According to PBE0-D3(BJ)//ωB97X-D3(BJ), the loss of Br⁻ from BrNO on gas-phase electron attachment to leave neutral NO (remark: not checked against measurements) has a 0 K thermochemical threshold energy of -2.02 eV. At the HSE06 on r2SCAN+rVV10 geometries level, indium-doped wurtzite GaN (41.7% of cation sites) (zero pressure, single Ga28In20N48 SQS realization, uniform (no nucleation or domain walls) switching through the layered hexagonal structure) shows a computed bandgap (at the transition state) of 1.79 eV. According to DFT-HSE06, interstitial H near the interfaces of the HfO2/SiO2 stack on Si(110) (2.3 Å into the amorphous HfO2 from interface 3, the second interface of SiO2 with HfO2, bonded to 1 O at charge +1, bonded to 3 Hf at charge -1) (remark: one site in one model; one charge is only metastable; its depth differs with its charge; this method missed its lab check; includes rebonding) has a mass-weighted atomic displacement on charge capture or emission, ΔQ (+1/0) of 5.2 amu^½ Å. At the DFT-r2SCAN level, a Zn atom (bonded to 4 O at 1.91 to 2.15 Å) in amorphous In-Ga-Zn oxide (In:Ga:Zn = 3:1:2) (defect-free, quenched sample 6) (remark: such values missed their lab check; a learned potential made the glass) shows a ⁶⁷Zn quadrupole coupling C_Q (eQV_zz/h) of -24.2 MHz and a η_Q of 0.36. According to DFT-r2SCAN, a Zn atom (bonded to 4 O; 3.45 Å from the defect) at interstitial H (charge -1; as H on metal; nearest metals Zn at 1.7 Å, In at 1.7 Å, Zn at 2.5 Å, In at 3.1 Å and In at 3.3 Å) in amorphous In-Ga-Zn-O (In:Ga:Zn = 5:1:3) (remark: not checked against measurements; a learned potential made the glass; usually not the lowest form at this charge; without the cell's charged background, about 0.2 eV higher per unit of positive charge; with the core hole its sign may differ) has an initial-state Zn 1s core-level binding energy shift relative to the Zn average in the defect-free film of -0.06 eV and an initial-state contribution to the Zn 1s binding energy shift, referenced to the same atom with no defect present of -0.04 eV. At the DFT-r2SCAN level, Tl-doped SiGe (F-43m, 7.3×10²⁰ cm⁻³, 3.12% of Si sites substituted) (ordered alloy supercell, periodic charge-neutral doping, pristine r2SCAN lattice constants, SOC not included) (remark: not checked against measurements) shows a band velocity at the Fermi surface normalized to the undoped band's (corrected for the dopant array's band folding) of 0.97, a band-unfolding weight on the Fermi surface of 71 %, a contribution of thallium orbitals to the band on the Fermi surface (FS) of 8.2 % and a replaced-atom character of the undoped band at the Fermi surface of 1.3 %. According to DFT-HSE06, F on C's site next to interstitial O in 4H-SiC in P63mc (4H polytype, charge 0, spin 1/2, on the quasi-cubic site of C, about Cs symmetry, nucleus: C with 4 Si at 1.87 to 1.89 Å, 4.54 Å from the atom with the most spin, mean of 2 alike) (remark: probably depends on the cell's size) has an A(¹³C) principal value (smallest in magnitude) of 16.3 MHz, an A(¹³C) principal value (second largest in magnitude) of 16.4 MHz, a largest-magnitude principal value of the ¹³C hyperfine tensor of 17.6 MHz and a core-polarization correction to the ¹³C Fermi-contact hyperfine coupling of 0.01 MHz. At the scalar-relativistic r2SCAN level, an isolated neutral Br–Pb atom pair (lowest electronic state found, unrestricted calculation) shows a ⟨S²⟩ value at R = 1.4 Å of 0.76, a ⟨S²⟩ value at R = 1.5 Å of 0.76, a ⟨S²⟩ value at R = 1.6 Å of 0.76, a ⟨S²⟩ value at R = 1.8 Å of 0.76, a ⟨S²⟩ value at R = 2 Å of 0.75 and a ⟨S²⟩ value at R = 2.2 Å of 0.75. At the r2SCAN with semicore states level, an O atom (bonded to 2 In and 2 Zn at 2.03 to 2.15 Å) in a-InGaZnO4 (cooling rate 270 K/ps) (defect-free, melt-quenched sample 2) (remark: such values missed their lab check; a learned potential made the glass) shows a ¹⁷O quadrupole coupling C_Q (eQV_zz/h) of 4.28 MHz. According to HSE06 (relaxed in HSE06), interstitial O in amorphous In-Ga-Zn oxide (In:Ga:Zn = 1:2:1) (at a site where it rests at charge 0 as a peroxide ion, with O bonded to Ga at 1.89 Å, Zn at 2.09 Å, and O bonded to Zn at 2.03 Å, In at 2.16 Å) (remark: a learned potential made the glass; not checked against measurements, and a related check on crystals missed; one site in one model; a lower form of another sort isn't counted) has a (-/0) thermodynamic transition level below the conduction band edge of 0.32 eV, a (2-/-) thermodynamic transition level below the conduction band edge of 1.99 eV, an acceptor ionization energy (-/0) of 2.63 eV and a (2-/-) thermodynamic transition level above the valence band edge of 0.96 eV. According to ωB97M-V/SMD//B3LYP-D4, the fourth transition state in the aqueous cleavage of the Ge-O bond of GeCl2(OH)-OGeH3 (a cluster model of GeO2) by F⁻ (3 further explicit waters, etchant at 1 mol/L, associative path; at this point: Ge-O breaks) has a bond order (Wiberg) of the Ge–O linkage to the departing fragment of 0.09, an IAO partial charge of the central Ge of 1.48 e and an IAO charge on the leaving O of -0.86 e. At the r2SCAN+rVV10 level, the reaction Si-H* + ZrCl4 → Si-ZrCl3* + HCl (ligand exchange on a hydrogen-ended surface) on Si(111):H (one H per top-layer Si) (lateral cell size 1.15 nm²) (remark: its k-points omit Γ, so the gap may be too wide) shows an E_HOMO − E_vac of the slab before the reaction step of -5.05 eV, a lowest unoccupied orbital energy of the unreacted slab on the vacuum scale of -3.62 eV and an E_HOMO − E_vac of the slab after the reaction step with any gaseous product removed of -5.11 eV. According to rev-vdW-DF2, NH2 adsorbed on Si-terminated PtSi(011) (axes b < a < c) (remark: this method missed its lab check) has an energy of formation from NH3(g) and H2(g) of -1.15 eV. At the transition-state theory on optB88-vdW//r2SCAN+rVV10 level, the reaction MoOCl3* + H2 → MoHOCl2* + HCl on amorphous Al2O3 with 7.2 OH per nm², carrying the product of O-H* + MoOCl4 → O-MoOCl3* + HCl (1.11 nm² supercell, gas pressure 10 Pa) (remark: not checked against measurements; one patch of a glass that a learned potential made; the slab has a lower form) shows an Arrhenius activation energy for reaction from the adsorbed state (250 °C) of 1.07 eV, a log10 k_fwd (k_fwd in s⁻¹, adsorbed reactant) at 250 °C of 0.8, a log10(k_−1/s⁻¹) for the reverse step at 250 °C of 10.2, an Arrhenius activation energy for desorption of the gaseous product at 250 °C of 0.35 eV, a log10 of the rate coefficient for desorption of the gaseous product in s⁻¹ at 250 °C of 12.1 and a log10 of the reaction probability at 250 °C of -12.5. At the ωB97M-V//ωB97X-D3(BJ) level, the gas-phase dissociation GaH(OMe)2 → Ga(OMe)2 + H (remark: not checked against measurements) shows a dissociation energy at 0 K of 3.40 eV. According to DFT-r2SCAN, H at the Σ13 (320) symmetric tilt grain boundary about [001] in fcc Cu (A = 0.69 nm² per solute) (remark: only its sign was checked against measurements) has a Rice-Wang change in work of separation per solute atom, solute at its most stable site on either fracture surface (negative if embrittling) of -0.46 eV and a ΔW_sep (solute at its lowest-energy fracture-surface site) of -0.11 J m⁻².